DFT results

formula  symmetry  system  theory  result
La1 O6 Sc2 Y1  Pm, no. 6  at 1.5 GPa  DFT (PBE)  longest Sc bond length in the first coordination shell 2.369 Å; volumetric change -1.210 %
Cu12 Sb1 Sn3  Pmm2, no. 25  (001) plane strained biaxially by -0.75%  DFT (PBE)  DOS near E<sub>F</sub> (about ±0.4 eV) 0.254 states/eV per atom; average in-plane stress (tensile positive) -1.216 GPa
Mo1 Ru3 Si3 Zr2  Amm2, no. 38  -  revTPSS  theoretical energy band gap 0.0 eV
Ag1 Al6 Co3 Pt2  P-3m1, no. 164  -  SCAN  net spin moment 0.4 μ_B/atom
As2 Ga3 P1  P3m1, no. 156  -  PBE0@PBE  theoretical energy band gap 2.0 eV
Co3 Ni1  P-6m2, no. 187  -  DFT (PBEsol)  volume per atom 10 A^3/atom
Ga1 In1 O5 Zn2  P6<sub>3</sub>/mmc, no. 194  -  PET-OMat-S (machine-learned potential)  volume per atom 12 A^3/atom
Hf1 S2 Se2 Sn1  P3m1, no. 156  (0001) plane strained biaxially by +3%  PBE+D3(BJ)  cell length a 3.817 Å; lattice parameter c 11.67 Å; mass density 5.855 g/cm3; mean NN distance 2.638 Å; distance from sulfur to the closest atom in its first coordination shell 2.569 Å; longest S bond length in the first coordination shell 2.631 Å